With DFT (r2SCAN), we obtain for Nb2Fe3Ni (space group R-3m) (two-up, one-down spin sequence) (remark: doubtful) an energy referenced to the calculation started from parallel spins of 158.7 meV per Fe atom.

With DFT (r2SCAN), we obtain for TaFePt2 (space group I4/mmm) (two-up, one-down spin sequence) (remark: doubtful) an energy referenced to the calculation started from parallel spins of 108.8 meV per Fe atom.

With DFT (r2SCAN), we obtain for Fe2Ir3 (space group C2/m) (spins 120° spiral) (remark: doubtful) an energy referenced to the calculation started from parallel spins of 51.28 meV per Fe atom.

With hybrid DFT (HSE06), we obtain for TiFe2In (space group P4/mmm) (+−+− spin arrangement) (remark: doubtful: it includes the strain energy of another functional's geometry) an energy referenced to the calculation started from parallel spins of 261.9 meV per Fe atom.

Calculations on elemental iron (space group Fm-3m) (↑↑↓↓ spin order) with hybrid DFT (HSE06) (remark: doubtful: it includes the strain energy of another functional's geometry) yield an energy referenced to the calculation started from parallel spins of 198.8 meV per Fe atom.

Calculations on Ruddlesden-Popper Sr2FeO4 (spin spiral, turn angle 90°) with DFT (LDA) (remark: doubtful) yield an energy referenced to the calculation started from parallel spins of 124.3 meV per Fe atom.

With DFT (r2SCAN), we obtain for TiFe4Ir (space group F-43m) (tetrahedral spin order) (remark: doubtful) an energy referenced to the calculation started from parallel spins of 312.3 meV per Fe atom.